Compound  Symmetry  Case  Method  Remark  Work function [eV]  measured
W2MoSi6  No. 21  (001)-oriented surface, 19.9 Å film  DFT-PBEsol  -  4.33  -
TaNbAsP  No. 44  (010)-oriented surface, 10.2 Å film  DFT-PBEsol  -  4.67  -
4H hexagonal silver  -  (0001)-oriented surface, 4.8 Å film  DFT-PBEsol  doubtful: the k-mesh, or the interpolation on it, may be too coarse  4.65  Ag (Fm-3m): work function 4.26 eV (pure bulk)
IrSn2  No. 225  (110)-oriented surface, 6.7 Å film  DFT-PBEsol  -  4.56  -
beta-SbO2  C2/c  (001) surface, 6.5 Å film  DFT-PBEsol  -  6.30  -
TaNbCN  R3m  (11-20) surface, 6.3 Å film  DFT-PBEsol  -  3.95  -
HfReSi  P-62m  (10-10) surface, 6.0 Å film  DFT-PBEsol  -  4.25  -
Al (aluminum)  No. 225  (111)-oriented surface, 7.0 Å film  DFT-PBEsol  -  3.93  work function 4.24 eV ((111) face, clean surface)
ZrTiSnSe6  -  I substituting for Se (next to 2 Sn and 1 Ti) in a sheet, 5.56% I  DFT-r2SCAN  doubtful  5.46  -
HfTaS2Te2  No. 10  isolated sheet, 2 layers  r2SCAN+D3(BJ)  -  4.67  -
RuRh  No. 187  (11-20)-oriented surface, 6.7 Å film  RPBE  -  4.28  -
B2 cobalt aluminide  No. 221  (110)-oriented surface, 6.0 Å film  DFT (LDA)  -  4.87  -